Computed values

Ga4Ta3V [Cm]; HSE06 hybrid DFT (remark: doubtful: the cell and its end members may not have kept one structure); ΔE_mix vs. Cmcm TaGa and Cmcm VGa: 42.32 meV per atom
HfNi4 [I4/m], at the lattice parameters of TaNi4; GGA-PBEsol; lowest optical phonon frequency at Γ (imaginary shown as negative): 161.5 cm-1